alpha-Al2O3 [R-3c], Sb on Al's site, charge -1, spin 1/2, about C3 symmetry, nucleus: Sb with 3 O at 2.08 Å, part of the defect and with the most spin by HSE06 (remark: the isotropic part lacks core polarization) -> ¹²¹Sb principal hyperfine coupling constant of smallest magnitude 926 MHz, ¹²¹Sb principal hyperfine coupling constant of intermediate magnitude -1095 MHz, ¹²¹Sb principal hyperfine coupling constant of largest magnitude -1095 MHz
beta-silicon nitride, Sb atom occupying a Si lattice site, charge 0, spin 1/2, about Cs symmetry, nucleus: Sb with 4 N at 1.99 to 2.03 Å, part of the defect and with the most spin by HSE06 (remark: this charge is never the stable one; the isotropic part lacks core polarization) -> ¹²¹Sb principal hyperfine coupling constant of smallest magnitude 9760 MHz, ¹²¹Sb principal hyperfine coupling constant of intermediate magnitude 9837 MHz, ¹²¹Sb principal hyperfine coupling constant of largest magnitude 10196 MHz